Simulation summary

compound; space group; functional; result
Cu₂Pd₇La₃; R3̄m, No. 166; r2SCAN; "average Bader volume of La 21.1 Å³; average Bader volume of Pd 19.0 Å³; average Bader volume of Cu 13.6 Å³"
GaCsSiO₄; P6₃, No. 173; r2SCAN; "average Bader volume of Cs 33.1 Å³; average Bader volume of Ga 8.5 Å³; average Bader volume of Si 2.8 Å³; average Bader volume of O 17.2 Å³"
ErMn4Al8; I4/mmm; r2SCAN; "average Bader volume of Er 16.0 Å³; average Bader volume of Mn 18.5 Å³; average Bader volume of Al 13.7 Å³"
TmVO3; Pnma; r²SCAN+U; "average Bader volume of Tm 11.8 Å³; average Bader volume of V 7.6 Å³; average Bader volume of O 11.7 Å³"
MgSc₂S; R3m, No. 160; r2SCAN; "average Bader volume of Sc 15.9 Å³; average Bader volume of Mg 31.1 Å³; average Bader volume of S 24.4 Å³"
Au₄PdSc₅; P4/mmm, No. 123; r2SCAN; "average Bader volume of Sc 11.0 Å³; average Bader volume of Pd 25.5 Å³; average Bader volume of Au 27.6 Å³"
CrAcO₄Cl; C2/m, No. 12; r2SCAN; "average Bader volume of Cr 7.2 Å³; average Bader volume of Ac 22.1 Å³; average Bader volume of Cl 33.3 Å³; average Bader volume of O 17.3 Å³"
Ca5Zn2Bi; I4/mcm; r2SCAN; "average Bader volume of Ca 18.2 Å³; average Bader volume of Zn 43.2 Å³; average Bader volume of Bi 63.8 Å³"
Mg7Sn; I4/mmm; r2SCAN; "average Bader volume of Mg 17.6 Å³; average Bader volume of Sn 56.8 Å³"
ordered Na₀.₅Li₀.₅SnI₃; R3, No. 146; r²SCAN+rVV10; "average Bader volume of Na 9.9 Å³; average Bader volume of Li 4.3 Å³; average Bader volume of Sn 25.5 Å³; average Bader volume of I 50.8 Å³"
Ca2(AsO4)Cl; Pbcm; r2SCAN; "average Bader volume of Ca 12.3 Å³; average Bader volume of As 7.5 Å³; average Bader volume of O 15.3 Å³; average Bader volume of Cl 30.1 Å³"
IrRhHfSc; F4̄3m, No. 216; r2SCAN; "average Bader volume of Sc 9.7 Å³; average Bader volume of Hf 12.9 Å³; average Bader volume of Rh 20.6 Å³; average Bader volume of Ir 24.6 Å³"
Na2AgSbCl6; R3; r²SCAN+rVV10; "average Bader volume of Na 9.2 Å³; average Bader volume of Ag 19.7 Å³; average Bader volume of Sb 18.8 Å³; average Bader volume of Cl 32.0 Å³"
Sn₂InPd₄Ca; R3̄m, No. 166; r2SCAN; "average Bader volume of Ca 12.4 Å³; average Bader volume of Pd 20.0 Å³; average Bader volume of In 15.6 Å³; average Bader volume of Sn 20.5 Å³"
Fe₄Si; I4/m, No. 87; r2SCAN; "average Bader volume of Fe 11.2 Å³; average Bader volume of Si 13.4 Å³"
C₁₄H₉ClF₂O₂S; P1̄, No. 2; r²SCAN+rVV10; "average Bader volume of C 10.7 Å³; average Bader volume of H 6.3 Å³; average Bader volume of O 18.5 Å³; average Bader volume of S 7.0 Å³; average Bader volume of Cl 31.4 Å³; average Bader volume of F 15.9 Å³"
AlMgYSe₄; Imma, No. 74; r²SCAN+rVV10; "average Bader volume of Y 14.7 Å³; average Bader volume of Mg 6.1 Å³; average Bader volume of Al 6.7 Å³; average Bader volume of Se 36.2 Å³"
MgSrF₄; P2₁, No. 4; r2SCAN; "average Bader volume of Sr 16.4 Å³; average Bader volume of Mg 4.4 Å³; average Bader volume of F 14.6 Å³"
K₆I₃Br₂Cl; C2/m, No. 12; r²SCAN+rVV10; "average Bader volume of K 22.4 Å³; average Bader volume of I 59.9 Å³; average Bader volume of Br 48.9 Å³; average Bader volume of Cl 42.6 Å³"
Fr₂PCl₅; I4mm, No. 107; r²SCAN+rVV10; "average Bader volume of Fr 40.9 Å³; average Bader volume of P 15.2 Å³; average Bader volume of Cl 31.9 Å³"
Ni₂La₅Te; I4/mcm, No. 140; r2SCAN; "average Bader volume of La 26.9 Å³; average Bader volume of Ni 26.1 Å³; average Bader volume of Te 40.0 Å³"
Ga₃CuSc₃; C2/m, No. 12; r2SCAN; "average Bader volume of Sc 12.4 Å³; average Bader volume of Cu 18.2 Å³; average Bader volume of Ga 24.6 Å³"
Pt₆RhW; I4/mmm, No. 139; r2SCAN; "average Bader volume of W 12.2 Å³; average Bader volume of Rh 13.3 Å³; average Bader volume of Pt 15.9 Å³"
In₄Y₃Ca; R3̄m, No. 166; r2SCAN; "average Bader volume of Ca 14.8 Å³; average Bader volume of Y 18.8 Å³; average Bader volume of In 35.9 Å³"
NbAgTeO₆; P3̄1c, No. 163; r2SCAN; "average Bader volume of Ag 19.0 Å³; average Bader volume of Nb 9.2 Å³; average Bader volume of Te 8.7 Å³; average Bader volume of O 14.4 Å³"
barylite (Be₂BaSi₂O₇); Pnma, No. 62; r2SCAN; "average Bader volume of Ba 23.8 Å³; average Bader volume of Be 1.4 Å³; average Bader volume of Si 2.7 Å³; average Bader volume of O 14.6 Å³"
TeSe₂; Cmmm, No. 65; r²SCAN+rVV10; "average Bader volume of Te 35.2 Å³; average Bader volume of Se 28.7 Å³"
Hf5Ga3B; P63/mcm; r2SCAN; "average Bader volume of Hf 15.4 Å³; average Bader volume of Ga 22.7 Å³; average Bader volume of B 14.4 Å³"
Al₄Ga₂Ba₃; C2/m, No. 12; r2SCAN; "average Bader volume of Ba 30.3 Å³; average Bader volume of Ga 34.0 Å³; average Bader volume of Al 25.6 Å³"
BiRh₃Te; Pmc2₁, No. 26; r2SCAN; "average Bader volume of Rh 18.2 Å³; average Bader volume of Bi 21.3 Å³; average Bader volume of Te 24.8 Å³"
MnPd5Ga; P4/mmm; r2SCAN; "average Bader volume of Mn 11.1 Å³; average Bader volume of Pd 17.3 Å³; average Bader volume of Ga 11.3 Å³"
TaPd6Au; P4/mmm; r2SCAN; "average Bader volume of Ta 12.5 Å³; average Bader volume of Pd 15.5 Å³; average Bader volume of Au 17.9 Å³"